Calculated properties

Formula & System & Functional & Remark & Result \\
\hline
hydrogen interstitial near the heterointerface of an amorphous HfO2 film on amorphous Al2O3 & 1.9 Å from interface 2 in a-Al2O3, bonded to 1 O for q = +1 and to 2 Hf for q = -1 & hybrid DFT (HSE06) & one site in one model; the H stays a proton, with its electrons on the stack's own atoms & net spin moment of the cell at charge 0 1 μ_B; nearest-neighbour distance of the H atom (H–O), q = 0 0.964 Å; net atomic charge on the H atom from IAO population analysis, charge state 0 0.40 e; largest local magnetic moment by Hirshfeld analysis, on Hf, charge state 0 0.30 μ_B \\
methylated amorphous SiO2 (a model of SiOCH), with 2.8 Si-CH3 and 1.4 OH per nm² & MoCl5 adsorbed on a full inhibitor layer of bis(dimethylamino)dimethylsilane (bound by SiMe2(NMe2)2 + H* → SiC4H12N* + C2H7N; 0.7 per nm²), 1.45 nm² cell & transition-state theory on optB88-vdW//r2SCAN+rVV10 & not checked against measurements; one patch of a glass that a learned potential made; the adsorbed precursor is ionized, so this holds only at about one per cell; the slab may have a lower form; with estimated vibrations & Arrhenius activation energy for molecular desorption (400 °C) 0.89 eV; base-10 logarithm of the rate constant for desorption of the intact molecule in s⁻¹ at 250 °C 8.0; base-10 logarithm of the rate constant for desorption of the intact molecule in s⁻¹ at 400 °C 9.9; base-10 logarithm of the rate constant for desorption of the intact molecule in s⁻¹ at 550 °C 11.1 \\
adsorbate-free CoSi2(111) cut to expose an intact Si-Co-Si sandwich layer & F atom (bonded to Si; one of 2 alike) of intact adsorbed SiF2, at a coverage of 0.91/nm² & PBEsol ΔSCF on r2SCAN+rVV10 geometries & not checked against measurements & F 1s XPS chemical shift referenced to F bonded to Si in the free SiF2 molecule after addition of the adsorbate-free surface's work function -2.33 eV \\
amorphous phase of HfSiO4 & reaction Si-O + H2O → Si-OH + H-O of one molecule with one Si-O bond, attack at the Si of one SiO4 unit, 1.68 Å bond picked for low final-state energy, leaving O shared by 2 Si with a bridging angle of 130° & transition-state theory on r2SCAN+rVV10 & not checked against measurements; a learned potential made the glass; other bonds change too; may be several orders of magnitude too high; the search is unsure in glasses with a metal; no tunnelling or back reaction & log₁₀ of the pseudo-first-order rate constant per bond in s⁻¹, in equilibrium with gas at 1 bar and 25 °C -38.8 \\
the gas-phase protolysis Rh(acac)(cod) + CH3OH → Rh(CH3O)(cod) + Hacac & Hacac: acetylacetone (enol), acac: acetylacetonate, cod: 1,5-cyclooctadiene & collision-limit rate theory on r2SCAN-D4//ωB97X-D3(BJ) & the same calculation in ωB97M-V missed its lab check on rates; no saddle was found, and the real rate may be far lower & log10 of an upper limit on the rate constant (cm³ molecule⁻¹ s⁻¹) at 100 °C in the high-pressure limit -25.5; log10 of an upper limit on the rate constant (cm³ molecule⁻¹ s⁻¹) at 200 °C in the high-pressure limit -21.8; log10 of an upper limit on the rate constant (cm³ molecule⁻¹ s⁻¹) at 300 °C in the high-pressure limit -19.3; log10 of an upper limit on the rate constant (cm³ molecule⁻¹ s⁻¹) at 400 °C in the high-pressure limit -17.6 \\
the gas-phase reaction Rh(C5Me5)(chd) + H2 → RhH(chd) + C5Me5H & chd: 1,3-cyclohexadiene & CCSD(T)//PBE0-D3(BJ) & not checked against measurements; the saddle lies below the separated products; oxidative addition wasn't searched & single-step enthalpy of the transition state relative to separated reactants at 298 K 190.1 kJ/mol \\
Ruddlesden-Popper Sr2TiO4 & (001) film at +2% biaxial strain, space group I4/mmm & r2SCAN+rVV10 & not checked against measurements & effective coordination number (ECoN) of Ti 6; largest deviation of Ti from its ideal lattice site 0.00 Å; largest deviation of O from its ideal lattice site 0.04 Å \\
gaseous BiH & name: bismuth monohydride & ωB97M-V//ωB97X-D3(BJ) & - & Bi 6p weight in the hole orbital created by vertical ionization 99 %; root-mean-square (RMS) radius of the orbital from which the electron is removed in vertical ionization 1.7 Å \\